Calculated properties

Crystal & Space group & Case & Theory & Result & experiment \\
\hline
YSc$_{2}$Ga$_{3}$N$_{6}$ & #156 & - & HSEsol & computed smallest direct gap 2.363 eV & - \\
hcp Pd & P63/mmc & - & MEAM (force field) & elastic constant C44 40.24 GPa & - \\
SiO$_{2}$ & #180 & - & PBE & transverse speed of sound in a polycrystal 3.534 km/s; elastic Debye temperature 493.8 K & transverse speed of sound = 4.015 km/s (β-quartz, single crystal, 1000 K, Hill average from single-crystal constants, resonance); SiO2 (α, P3121): Debye temperature = 572 K (calorimetric, from low-temperature specific heat) \\
LiCaAlF$_{6}$ (LiCAF) & - & - & PBE & mean electron effective mass 0.59 electron masses & - \\
AuCuSn$_{2}$ & #187 & biaxial ε$_{∥}$ = +1.6%, (0001) plane & PBE & lattice constant a 4.379 Å; lattice constant c 10.60 Å; density 9.398 g/cm³; mean distance to the nearest neighbour 2.689 Å; shortest distance from Cu to its first shell of neighbours 2.457 Å; longest distance from Cu to its first shell of neighbours 2.811 Å & - \\
B2 NiAl & - & under uniaxial strain of -2.4% in the [001] direction & PBEsol & density of states within about 0.2 eV of the Fermi level 0.412 states/eV per atom; mean Fermi velocity 7.376 10⁵ m/s; uniaxial stress, positive in tension -2.663 GPa & - \\
Ag & #225 & - & optB86b-vdW & Poisson's ratio (Hill average) 0.363; longitudinal speed of sound in a polycrystal 3.803 km/s; transverse speed of sound in a polycrystal 1.763 km/s; elastic Debye temperature 229.5 K & Poisson's ratio = 0.38 (298 K), longitudinal speed of sound = 3.6 km/s (isotropic), transverse speed of sound = 1590 m/s (from measured elastic properties), Debye temperature = 215 K (fcc, 298 K) \\
Ag$_{3}$Cu$_{3}$Sn$_{2}$ & #6 & biaxial ε$_{∥}$ = -2%, (100) plane & PBEsol & volume 16.0 Å³ per atom & - \\
ScBa2NbO6 & P4/mmm & -1.6% biaxial strain in the (001) plane & r2SCAN & lattice constant a 4.050 Å; lattice constant c 8.392 Å; density 6.134 g/cm³; mean distance to the nearest neighbour 2.158 Å; shortest distance from Sc to its first shell of neighbours 2.025 Å; longest distance from Sc to its first shell of neighbours 2.244 Å & - \\
Hf$_{2}$WSiC$_{4}$ & #156 & at a pressure of 2 GPa & r2SCAN & change in volume -1.047 % & - \\
ordered Cd$_{0.5}$Zn$_{0.5}$Cl$_{2}$ & - & two-dimensional crystal, +3% in-plane biaxial strain & r2SCAN & ionization potential 8.38 eV & - \\
Cd$_{4}$CuGaO$_{6}$ & #10 & - & PBEsol & volume 12.1 Å³ per atom & - \\
GeSi2O6 & C2 & +2.4% uniaxial strain along [100] & PBE & lattice constant a 9.022 Å; lattice constant b 4.987 Å; lattice constant c 5.545 Å; density 2.992 g/cm³; mean distance to the nearest neighbour 1.645 Å; shortest distance from Si to its first shell of neighbours 1.628 Å & - \\
NbWO$_{4}$ & #164 & - & rev-vdW-DF2 & computed band gap 0.00 eV & - \\
ordered Sc$_{0.75}$Al$_{0.25}$N & #65 & - & PBE & computed band gap 0.26 eV & - \\
Ir$_{2}$GaPb & #187 & - & PBE & formation energy 0.08 eV per atom & - \\
SnZrHfO6 & P3m1, No. 156 & - & MACE-MPA-0 (machine-learned potential) & elastic constant C44 167.1 GPa; Poisson's ratio (Hill average) 0.328; longitudinal speed of sound in a polycrystal 6.777 km/s; transverse speed of sound in a polycrystal 3.431 km/s; elastic Debye temperature 512.4 K & - \\
ordered NiGe$_{0.5}$Si$_{0.5}$ & #11 & at a pressure of 2 GPa & RPBE & volume 13.2 Å³ per atom & - \\
Bi3GaSe3Te3 & - & sheet & LDA & electron affinity 5.23 eV & - \\
InAlN2 & P3m1 & - & r²SCAN+D4 & computed smallest direct gap 1.090 eV & Al0.5In0.5N (alloy, wurtzite, P63mc): optical gap = 2.56 eV (film, sputtered on sapphire, degenerate n-type 10^20-10^21 cm-3, Burstein-Moss shifted) \\
Ga4InAs5 & R3m & - & GFN1-xTB (tight binding) & lowest optical phonon at the zone centre (negative if imaginary) 22.87 cm⁻¹ & - \\
ordered Hf$_{0.5}$Ti$_{0.5}$C & #123 & - & LDA & bulk modulus 269 GPa & - \\
PbSiP$_{2}$ & #156 & - & PET-OMAD-S+D3(BJ) (machine-learned potential) & volume 23.9 Å³ per atom & - \\
ordered Ge$_{0.75}$Si$_{0.25}$O$_{2}$ & #12 & under uniaxial strain of -0.8% in the [001] direction & PBEsol & hole mass (harmonic mean over directions) 1.294 m_e; energy relative to the unstrained cell 0.408 meV/atom; uniaxial stress, positive in tension -1.564 GPa & - \\